MgTaRuCu (space group P4222) | optB86b-vdW (remark: doubtful: it includes the strain energy of another functional's geometry) | energy relative to the F-43m order: -47.23 meV/atom
Ga1 In1 N1 Ni6 (space group P4/nmm) | SCAN+rVV10 (remark: doubtful: it includes the strain energy of another functional's geometry) | energy relative to the F-43m order: -19.93 meV/atom
Fe1 Ru1 Sn1 Zr1 (space group P42/mmc) | BLYP (remark: doubtful: it includes the strain energy of another functional's geometry) | energy relative to the F-43m order: 6.449 meV/atom
Ga1 Li1 Pt1 Ti1 (space group P42/mmc) | PET-OMAD-S (machine-learned potential) | energy relative to the F-43m order: 169.7 meV/atom
F6 Ho1 K1 Na1 Rb1 (space group P42/mmc) | r2SCAN (remark: doubtful: it includes the strain energy of another functional's geometry) | energy relative to the F-43m order: 58.39 meV/atom
Fe1 Mn1 Nb1 Sc1 (space group P4/nmm) | MACE-MPA-0 (machine-learned potential) | energy relative to the F-43m order: 3.534 meV/atom
Al1 Co1 Li1 Nb1 (space group P4/nmm) | MS0 (remark: doubtful: it includes the strain energy of another functional's geometry) | energy relative to the F-43m order: 245.4 meV/atom
Hf1 Na1 Nb1 O6 Sr1 (space group P4/nmm) | SCAN (remark: doubtful: it includes the strain energy of another functional's geometry) | energy relative to the F-43m order: 19.58 meV/atom
TaTcIrAl (space group P4/nmm) | optB88-vdW (remark: doubtful: it includes the strain energy of another functional's geometry) | energy relative to the F-43m order: 21.88 meV/atom
Co1 Fe1 Si1 Ti1 (space group P42/mmc) | RPA@PBEsol (remark: doubtful: it includes the strain energy of another functional's geometry) | energy relative to the F-43m order: 96.91 meV/atom
Fe1 Ga1 Mn1 W1 (space group P-43m) | LDA (remark: doubtful: it includes the strain energy of another functional's geometry) | energy relative to the F-43m order: 29.02 meV/atom
Co1 Li1 Pb1 Zr1 (space group P4/nmm) | r²SCAN+rVV10 (remark: doubtful: a missing or small moment may come from starting with too little spin, or none) | energy relative to the F-43m order: 167.5 meV/atom